Computed values

Within GGA-PBEsol, a (001)-oriented TiCuB surface (space group Cmcm, orthorhombic) (7.5 Å slab) is found to have a density of states within about 0.2 eV of the Fermi level of 0.530 states/eV per atom.
The (101) surface of Fe4Rh5Cu (space group P4/mmm) (5.8 Å film) was studied in r²SCAN, where its density of states within about 0.2 eV of the Fermi level equals 0.516 states/eV per atom, its spin polarisation near the Fermi level equals -45.96 % and its largest spin moment on one atom equals 3.517 μB.
Within GGA-PBEsol, a (110) film of CaYIr (about 7 Å thick, with La for the outermost Ca) is found to have a density of states within about 0.2 eV of the Fermi level of 1.161 states/eV per atom.
Within HISS, a (11-20)-oriented Ba2Rh surface (space group P-3m1, trigonal) (8.8 Å slab) (remark: doubtful) is found to have a density of states within about 0.2 eV of the Fermi level of 0.750 states/eV per atom.